First-principles data

Task: estimate the r2SCAN meta-GGA result for CuNiSnS4 (space group Imma).
Answer: electrons per atom (filled shells, Cu 3d) 9.6, band centre from the Fermi level (filled shells, Cu 3d) -2.21 eV, electrons per atom (filled shells, Ni 3d) 8.5, band centre from the Fermi level (filled shells, Ni 3d) -2.71 eV, electrons per atom (filled shells, Sn 5s) 1.2 and band centre from the Fermi level (filled shells, Sn 5s) -8.60 eV

Task: estimate the r2SCAN+rVV10 result for Tl2USe2S2 (space group Immm).
Answer: electrons per atom (filled shells, Se 4p) 4.3, band centre from the valence band top (filled shells, Se 4p) -1.82 eV, electrons per atom (filled shells, S 3p) 4.2 and band centre from the valence band top (filled shells, S 3p) -2.71 eV

Q: What does r2SCAN meta-GGA give for Zr2Ti4C3As3 (space group C2/c)?
A: The electrons per atom (filled shells, Zr 4d) is 3.0, the electrons per atom (filled shells, Ti 3d) is 2.8, the band centre from the Fermi level (filled shells, Ti 3d) is -2.50 eV, the electrons per atom (filled shells, C 2p) is 3.4, the band centre from the Fermi level (filled shells, C 2p) is -3.25 eV and the electrons per atom (filled shells, As 4s) is 1.6.

Q: What does r2SCAN+rVV10 give for InSbSe2 (space group R-3m)?
A: The electrons per atom (filled shells, In 5s) is 1.7, the band centre from the Fermi level (filled shells, In 5s) is -4.04 eV, the electrons per atom (filled shells, In 5p) is 1.2, the electrons per atom (filled shells, Sb 5s) is 1.9, the band centre from the Fermi level (filled shells, Sb 5s) is -9.06 eV and the electrons per atom (filled shells, Sb 5p) is 2.5.

Task: estimate the r2SCAN meta-GGA result for Gd2Pd2Cd (space group P4/mbm).
Answer: electrons per atom (filled shells, Cd 4d) 9.9 and band centre from the Fermi level (filled shells, Cd 4d) -8.87 eV

Task: estimate the r2SCAN meta-GGA result for tetragonal erbium pyrogermanate.
Answer: electrons per atom (filled shells, O 2p) 5.0 and band centre from the valence band top (filled shells, O 2p) -1.80 eV

Task: estimate the r2SCAN meta-GGA result for C15 ZrV2 (space group Fd-3m).
Answer: electrons per atom (filled shells, Zr 4d) 3.2, band centre from the Fermi level (filled shells, Zr 4d) -1.21 eV, electrons per atom (filled shells, V 3d) 3.9 and band centre from the Fermi level (filled shells, V 3d) -1.10 eV

Task: estimate the r2SCAN meta-GGA result for BaCa2Al2Ge2 (space group Immm).
Answer: electrons per atom (filled shells, Ba 5p) 5.9, band centre from the Fermi level (filled shells, Ba 5p) -13.36 eV, electrons per atom (filled shells, Al 3p) 2.6, band centre from the Fermi level (filled shells, Al 3p) -2.51 eV, electrons per atom (filled shells, Ge 4s) 1.5 and band centre from the Fermi level (filled shells, Ge 4s) -8.30 eV

Q: What does r2SCAN meta-GGA give for CaWO4 (calcium tungstate) (space group P2/c)?
A: The electrons per atom (filled shells, W 5d) is 3.0, the band centre from the valence band top (filled shells, W 5d) is -3.89 eV, the electrons per atom (filled shells, O 2p) is 4.9 and the band centre from the valence band top (filled shells, O 2p) is -2.12 eV.

Q: What does r2SCAN meta-GGA give for Zr4Ge3Si (space group Pm)?
A: The electrons per atom (filled shells, Zr 4d) is 3.2, the band centre from the Fermi level (filled shells, Zr 4d) is -2.36 eV, the electrons per atom (filled shells, Ge 4s) is 1.3, the band centre from the Fermi level (filled shells, Ge 4s) is -9.55 eV, the electrons per atom (filled shells, Ge 4p) is 2.9 and the band centre from the Fermi level (filled shells, Ge 4p) is -3.64 eV.

Task: estimate the r2SCAN meta-GGA result for RhPtIn2 (space group P4/mmm).
Answer: electrons per atom (filled shells, In 5p) 2.1 and band centre from the Fermi level (filled shells, In 5p) -4.63 eV

Q: What does r2SCAN+rVV10 give for Y2MnSe4 (space group Fd-3m)?
A: The electrons per atom (filled shells, Y 4d) is 1.8, the electrons per atom (filled shells, Mn 3d) is 5.3, the band centre from the valence band top (filled shells, Mn 3d) is -2.71 eV, the electrons per atom (filled shells, Se 4p) is 4.8 and the band centre from the valence band top (filled shells, Se 4p) is -2.00 eV.

Task: estimate the r2SCAN meta-GGA result for SrAl7 (space group Fm-3m).
Answer: electrons per atom (filled shells, Al 3p) 2.1 and band centre from the Fermi level (filled shells, Al 3p) -3.47 eV

Q: What does r2SCAN meta-GGA give for V2CoIrSi2 (space group Pm)?
A: The electrons per atom (filled shells, V 3d) is 3.9, the band centre from the valence band top (filled shells, V 3d) is -1.79 eV, the electrons per atom (filled shells, Co 3d) is 7.9, the band centre from the valence band top (filled shells, Co 3d) is -2.13 eV, the electrons per atom (filled shells, Ir 5d) is 8.0 and the band centre from the valence band top (filled shells, Ir 5d) is -3.65 eV.

Q: What does r2SCAN meta-GGA give for TaZnAl (space group Amm2)?
A: The electrons per atom (filled shells, Ta 5d) is 4.3, the band centre from the Fermi level (filled shells, Ta 5d) is -1.94 eV, the electrons per atom (filled shells, Zn 3d) is 9.9, the band centre from the Fermi level (filled shells, Zn 3d) is -7.82 eV, the electrons per atom (filled shells, Al 3p) is 2.7 and the band centre from the Fermi level (filled shells, Al 3p) is -4.07 eV.

Task: estimate the r2SCAN meta-GGA result for YSc4Mg15 (space group P4/mmm).
Answer: electrons per atom (filled shells, Y 4d) 3.0, band centre from the Fermi level (filled shells, Y 4d) -1.01 eV, electrons per atom (filled shells, Sc 3d) 2.3 and band centre from the Fermi level (filled shells, Sc 3d) -0.81 eV

Task: estimate the r2SCAN+U result for Li2CrO2F (space group P-3m1).
Answer: electrons per atom (filled shells, Cr 3d) 4.1, band centre from the valence band top (filled shells, Cr 3d) -2.26 eV, electrons per atom (filled shells, O 2p) 5.1, band centre from the valence band top (filled shells, O 2p) -3.55 eV, electrons per atom (filled shells, F 2p) 5.8 and band centre from the valence band top (filled shells, F 2p) -4.68 eV

Task: estimate the r2SCAN meta-GGA result for K4Ti2(O2)2F8·H2O (space group C2/c).
Answer: electrons per atom (filled shells, H 1s) 0.4, band centre from the valence band top (filled shells, H 1s) -7.68 eV, electrons per atom (filled shells, F 2p) 5.6 and band centre from the valence band top (filled shells, F 2p) -3.89 eV

Task: estimate the r2SCAN+rVV10 result for SnSi2Te6 (space group C2/c).
Answer: electrons per atom (filled shells, Te 5p) 4.2 and band centre from the valence band top (filled shells, Te 5p) -2.89 eV

Task: estimate the r2SCAN meta-GGA result for Na2Tl2PdO6 (space group C2/m).
Answer: electrons per atom (filled shells, Tl 6s) 0.9, band centre from the valence band top (filled shells, Tl 6s) -4.99 eV, electrons per atom (filled shells, Tl 6p) 0.7, band centre from the valence band top (filled shells, Tl 6p) -2.96 eV, electrons per atom (filled shells, Pd 4d) 7.9 and band centre from the valence band top (filled shells, Pd 4d) -3.42 eV

Q: What does r2SCAN meta-GGA give for Pd8AlSb2 (space group C2/m)?
A: The electrons per atom (filled shells, Sb 5p) is 3.2 and the band centre from the Fermi level (filled shells, Sb 5p) is -4.47 eV.

Task: estimate the r2SCAN meta-GGA result for ScRuGe (space group P-62m).
Answer: electrons per atom (filled shells, Sc 3d) 1.9, band centre from the Fermi level (filled shells, Sc 3d) -2.28 eV, electrons per atom (filled shells, Ru 4d) 7.4, band centre from the Fermi level (filled shells, Ru 4d) -2.43 eV, electrons per atom (filled shells, Ge 4s) 1.3 and band centre from the Fermi level (filled shells, Ge 4s) -9.40 eV

Q: What does r2SCAN meta-GGA give for Sc6AlAs2 (space group P-62m)?
A: The electrons per atom (filled shells, Sc 3d) is 1.9, the band centre from the Fermi level (filled shells, Sc 3d) is -1.69 eV, the electrons per atom (filled shells, Al 3p) is 2.8, the band centre from the Fermi level (filled shells, Al 3p) is -1.88 eV, the electrons per atom (filled shells, As 4s) is 1.6 and the band centre from the Fermi level (filled shells, As 4s) is -11.64 eV.

Q: What does r2SCAN+rVV10 give for Y4AuTeSe2 (space group P2/m)?
A: The electrons per atom (filled shells, Te 5p) is 4.5, the band centre from the Fermi level (filled shells, Te 5p) is -4.26 eV, the electrons per atom (filled shells, Se 4p) is 4.6 and the band centre from the Fermi level (filled shells, Se 4p) is -4.77 eV.